[HSE06] cubic Al₄P₃N [Pm3̄m]: density of states within about 0.4 eV of the Fermi level = 0.189 states/eV per atom
[PET-OMat-S (machine-learned potential)] (001) tetragonal CuZrGe surface [P4/nmm], 13.3 Å thick layer: surface energy = 1.5 J/m²
[mBEEF] hexagonal TiSiO₄ [P6₃mc], Va_O (q = 0) center (site 1 of 2), supercell size: 36 atoms: calculated widest gap near the Fermi level = 2.917 eV, calculated gap between filled and empty levels = 2.917 eV
[r²SCAN] delafossite CuAlO2 [R-3m], (11-20) surface, 10.0 Å film: electron affinity = 2.7 eV
[MVS] K2TlInO4 [P2/m]: calculated widest gap near the Fermi level = 2.277 eV, calculated gap between filled and empty levels = 2.277 eV
[HISS+SOC] (101̄0) trigonal Mo₄W₃Nb₂ surface [P3̄m1], 7.7 Å thick layer: density of states within about 0.2 eV of the Fermi level = 0.537 states/eV per atom
[HSEsol] gamma-Ti₃O₅ [C2/c], Be_O center (site 1 of 3), substituted fraction x = 1/20: density of states within about 0.4 eV of the Fermi level = 0.232 states/eV per atom
[vdW-DF-C09] CaF2-type Al₂Pt, Li_Al center, substituted fraction x = 1/16 (remark: doubtful: it includes the strain energy of another functional's geometry): substitution energy = 0.9 eV
[r²SCAN] BaIrGa2 [P63/mmc], (10-10) surface, 11.1 Å film: surface energy = 1.0 J/m²
[PBEsol] rhombohedral BiBa₃NaO₆ [R3̄c], F_O center, substituted fraction x = 1/24 (remark: doubtful): calculated widest gap near the Fermi level = 1.431 eV
[SevenNet-l3i5 (machine-learned potential)] Ti4PtZn [P4/mmm]: volume = 16 Å³ per atom
[r²SCAN] FeSrN₂, (110) thin film, approximately 9 Å thick, indexed in the ordered unit cell, with P on the outermost N sites: density of states within about 0.2 eV of the Fermi level = 0.513 states/eV per atom
[PET-OMat-S (machine-learned potential)] tetragonal Sn₂Zr₃Sc [P4̄m2], Si_Sn center, substituted fraction x = 1/8: substitution energy = -0.5 eV
[HSE06] rock-salt NbC [Fm3̄m], Cr_Nb center, substituted fraction x = 1/16 (remark: doubtful): net spin moment of the cell = 1.373 μB
[PET-OMAD-S (machine-learned potential)] rhombohedral Sn₂Ti₆ZrSi₂ [R3m]: volume = 17 Å³ per atom
[SevenNet-0 (machine-learned potential)] Cu2GeS2Se [Imm2], (010) surface, 11.2 Å film: surface energy = 0.3 J/m²